{"compound": "diamond cubic Si", "system": "substitutional Sr, charge +1, 1 unpaired electron, Sr relaxed off the site, no free-carrier scattering, 1e20 defects/cm³", "method": "HSE06 (partly with r²SCAN force constants) + T-matrix and Boltzmann transport", "remark": "the same calculation in r2SCAN missed its lab check on dopants that give free carriers; leaves out scattering by the defect's spin or reorientation; rough, as its spin state depends on the k-points; rough, as an atom is too loosely held to be harmonic", "lattice thermal conductivity at room temperature with a boundary scattering length of 20 nm [W/m-K]": 11.5, "lattice thermal conductivity at room temperature with a boundary scattering length of 100 nm [W/m-K]": 19.0, "lattice thermal conductivity at room temperature with a boundary scattering length of 1000 nm [W/m-K]": 25.0}